In₂Gd₂Se₅S (space group Cm) was studied in r²SCAN+D3(BJ), where its mean electron effective mass equals 0.17 m_e.
InTlFr₂Cl₆ (space group Fm3̄m) was studied in r²SCAN+SOC, where its mean electron effective mass equals 0.40 m_e.
BiAlZnTe (space group R3m) was studied in LDA (remark: doubtful: the gap is so narrow that the bands may be inverted), where its mean electron effective mass equals 0.02 m_e.
Within rVV10, Pb₂Sn₂S₂TeSe (space group Pm) is found to have a mean electron effective mass of 0.23 m_e.
NaAgF2 (space group P63/mmc) was studied in LDA (VWN), where its mean electron effective mass equals 0.52 m_e.
Fe₂PbS₄ (space group I4/m) was studied in HSE03, where its mean electron effective mass equals 0.63 m_e.
TiBi₂PbO₆ (space group R3) was studied in GGA-PBEsol, where its mean electron effective mass equals 0.92 m_e.
Within GGA-PBEsol, TlGeSbBr₆ (space group P312) (remark: doubtful) is found to have a mean electron effective mass of 0.38 m_e.
Within AM05, Li3Cl2At (space group Imm2) is found to have a mean electron effective mass of 0.40 m_e.
Within HSE, Hg₂Cd₂SSe₃ (space group Pm) is found to have a mean electron effective mass of 0.07 m_e.
Within HISS, In₂BiCsBr₆ (space group R3) is found to have a mean electron effective mass of 1.10 m_e.
Within r²SCAN, ZrInF₅ (space group Imm2) (remark: doubtful) is found to have a mean electron effective mass of 3.01 m_e.